Simulation summary

compound  case  functional  remark  result
W(110) surface reaction C2(ad) → 2 C(ad)  -  r2SCAN+rVV10//rev-vdW-DF2  not checked against measurements  energy change of the surface reaction, each species adsorbed on its own 0.07 eV
Cu at the coincidence-site interface formed by Ru(0001) and low (α) quartz SiO₂(0001) with O termination  most stable site, one solute atom per 0.82 nm², matched at 13:4 surface cells, rotated by 13.9°, SiO2 strained by -0.9% and -0.9%  r2SCAN meta-GGA  an idealized interface, with no sites tried inside the SiO2  nearest O neighbour distance from the Cu solute 1.99 Å; nearest Ru neighbour distance from the Cu solute 2.48 Å; nearest Si neighbour distance from the Cu solute 2.72 Å; Bader charge on the Cu solute atom 0.29 e; volume of the Voronoi polyhedron around the Cu solute 13.2 Å³
AlSb  As replacing Al, neutral, 1e20 defects/cm³  r2SCAN + T-matrix and Boltzmann transport  this method missed its lab check  lattice thermal conductivity (LTC) at T = 200 K 27.3 W m⁻¹ K⁻¹; lattice thermal conductivity (LTC) at T = 400 K 17.4 W m⁻¹ K⁻¹; lattice thermal conductivity (LTC) at T = 600 K 12.7 W m⁻¹ K⁻¹
a 3-layer stack of MoSe2 in AbA BcB CbC stacking  sites lettered from the bottom, anions in capitals  HSE06 on r2SCAN+rVV10 geometries  not checked against measurements  theoretical VBM–CBM gap 1.6 eV